(110) Hf2Mo2C3 surface in #12, 9.0 Å thick film by vdW-DF3-opt2 → density of states within about 0.2 eV of the Fermi level 0.500 states/eV per atom
Al, film with its surfaces parallel to the (001) planes, thickness t ≈ 12 Å by r2SCAN → density of states within about 0.2 eV of the Fermi level 0.401 states/eV per atom
FeCoAl2 in #225 by PBEsol → density of states within about 0.2 eV of the Fermi level 0.915 states/eV per atom, mean Fermi velocity 2.890 10⁵ m/s
(100) RhPt3 surface in #139, 9.7 Å thick film by LDA → density of states within about 0.2 eV of the Fermi level 1.863 states/eV per atom
MgWRh2 in #123 by WC → density of states within about 0.2 eV of the Fermi level 0.608 states/eV per atom, mean Fermi velocity 5.577 10⁵ m/s
(001) Ag4SnSe5 surface in #87, 8.2 Å thick film by LDA → density of states within about 0.2 eV of the Fermi level 0.531 states/eV per atom
(110) Pt5Cu surface in #12, 5.3 Å thick film by WC → density of states within about 0.2 eV of the Fermi level 1.563 states/eV per atom
TiV5 in Cmmm, (100) surface, 8.6 Å film by r2SCAN → density of states within about 0.2 eV of the Fermi level 1.517 states/eV per atom